DFT results

1. rhombohedral RhCo4 (space group R-3m): PET-OMat-S (machine-learned potential) single-crystal elastic constant C44 86.95 GPa, VRH Poisson's ratio 0.255, speed of sound (longitudinal, polycrystalline) 5.709 km/s, speed of sound (shear waves, polycrystal) 3.272 km/s, elastic-constant Debye temperature T_D 476.5 K
2. chloromagnesite (MgCl2), nanosheet, 2 layers: r²SCAN+D3(BJ) cleaving energy 0.21 J/m²
3. trigonal La6RhCo2 (space group P-31m), (11-20) slab, 7.0 Å film: HISS work function φ 2.63 eV
4. monoclinic In2GaAlP4 (space group Pm), As at the P position (site 3 of 8), 1 in 16: DFT (r2SCAN) calculated largest E_g near the Fermi energy 1.615 eV, calculated HOMO-LUMO gap 1.615 eV; vs experimental value: undoped Al0.25Ga0.25In0.5P (alloy, F-43m): band gap = 2.25 eV (disordered alloy, at direct-indirect crossover composition)
5. In4Bi (space group C2/m): DFT (r2SCAN) DOS within ~0.2 eV of E_F 0.409 states/eV per atom
6. MgCN2 (space group R-3m), (10-10) surface, 6.6 Å film: DFT-PBEsol work function φ 4.66 eV
7. monoclinic CdMg4ZnO6 (space group Cm), neutral Cd self-interstitial, 36-atom cell: HSE06@PBE calculated largest E_g near the Fermi energy 1.788 eV, calculated HOMO-LUMO gap 1.768 eV
8. orthorhombic TiPt5 (space group Cmmm): PET-MAD-S 1.6 (machine-learned potential) bulk modulus B 209 GPa
9. tetragonal HfTi3Cu2 (space group P4mm): r²SCAN+SOC (remark: doubtful: it includes the strain energy of another functional's geometry) heat of formation -0.12 eV atom⁻¹
10. AuIn3 (space group Pmmn), (001) surface, 18.1 Å film: r²SCAN+D3(BJ)-ATM+SOC (remark: doubtful: it includes the strain energy of another functional's geometry) γ_surf 0.59 J/m²
11. GaAlO3 (space group P21/m): hybrid DFT (HSE06) volumetric mass density 4.511 g/cm^3, mean nearest-neighbour distance 1.817 Å, mean interatomic distance between gallium and its 7 nearest neighbouring atoms 2.141 Å
12. monoclinic LuYO4 (space group Cm), (0 1 0) slab, 9.1 Å film: HSEsol+SOC calculated band-gap energy 3.84 eV
13. Ta2Ti2Mo5 (space group Fmm2): PET-OMat-S (machine-learned potential) heat of formation -0.11 eV atom⁻¹
14. monoclinic CuIn2Se3Cl (space group Cm): r²SCAN+D3(BJ)-ATM (remark: doubtful) reciprocal of the direction-averaged inverse hole effective mass 1.099 m0
15. monoclinic MnCO3 (space group P2/c), (0 0 1) slab, 11.6 Å film: PET-OMat-S+D3(BJ) (machine-learned potential) (remark: not the ground state) γ_surf 0.58 J/m²
16. orthorhombic SrCuZn2Ga (space group Imm2): hybrid DFT (HSE06) calculated band-gap energy 0.00 eV
17. tetragonal Co3Ni2Al5 (space group P4/mmm), (1 1 0) slab, 8.0 Å film: hybrid DFT (HSE06) DOS within ~0.2 eV of E_F 0.292 states/eV per atom
18. rhombohedral FePt2Ni2 (space group R3m): DFT-PBEsol single-crystal elastic constant C13 146.6 GPa, single-crystal elastic constant C33 401.9 GPa, single-crystal elastic constant C44 81.68 GPa, maximum spin magnetic moment on a single atom 2.806 μB, VRH Poisson's ratio 0.311, speed of sound (longitudinal, polycrystalline) 5.093 km/s
19. tetragonal MgC2 (space group P42/mnm), Au at the Mg position, 1 in 16: hybrid DFT (HSE06) ΔE_sub 3.72 eV
20. Yb5Ag3 (space group Fmmm), neutral Yb vacancy (site 3 of 3), 32-atom cell, Yb-rich: PET-OMat-S (machine-learned potential) (remark: doubtful: it relaxed to a cell whose proportions differ from the given one's by over 8%) defect formation energy 1.62 eV
21. Mg2VO4 (space group Fd-3m), Pt substituting for Mg, 1 in 8: DFT-PBEsol (remark: doubtful) net spin magnetisation per cell 3.033 μB, maximum spin magnetic moment on a single atom 0.778 μB
22. hexagonal SrLiSn (space group P-6m2): vdW-DF3-opt2 DOS within ~0.4 eV of E_F 0.307 states/eV per atom
23. rutile-type IrO2, (1 0 0) slab, 11.2 Å film: PET-OMat-S (machine-learned potential) γ_surf 1.83 J/m²
24. trigonal Sc3Zn2Ga (space group P-3m1), neutral Zn-on-Ga antisite, 36-atom cell, from the pure elements: PET-OMAD-S (machine-learned potential) defect formation energy 0.65 eV
25. tetragonal CaZn2GaAl (space group I-4m2), (1 0 0) slab, 10.1 Å film: hybrid DFT (HSE06) work function φ 3.92 eV
26. monoclinic ZrTiSb2 (space group P21): DFT-PBEsol lowest optical-branch frequency at the BZ center (negative for an imaginary mode) 98.29 1/cm
27. hexagonal Hf5TiN6 (space group P-6m2): hybrid DFT (HSE06) DOS within ~0.4 eV of E_F 0.189 states/eV per atom
28. Fe7Ni2, slab model of the (0001) surface, about 7 Å thick ({111} on the underlying cubic axes), with Mn for the outermost Fe: DFT-PBEsol DOS within ~0.2 eV of E_F 1.359 states/eV per atom, spin polarization ratio near the Fermi energy -54.84 %, maximum spin magnetic moment on a single atom 3.884 μB
29. monoclinic PtSeTe (space group P21/m), (0 0 1) slab, 13.6 Å film: hybrid DFT (HSE06) (remark: doubtful) DOS within ~0.2 eV of E_F 0.239 states/eV per atom
30. Sr3YAu4Al4 (space group Pm): MACE-MPA-0 (machine-learned potential) speed of sound (shear waves, polycrystal) 1.739 km/s, elastic-constant Debye temperature T_D 202.7 K
31. SrO (space group P63/mmc), (10-11) surface, 9.0 Å film: hybrid DFT (HSE06) γ_surf 0.98 J/m²
32. rhombohedral Ca4Pt3 (space group R-3m): N12 DOS within ~0.4 eV of E_F 0.347 states/eV per atom